Simulation summary

According to r2SCAN, NiOs9Cu6Zn2H2 (P3m1) has a cell volume per atom of 12.2 Å^3/atom.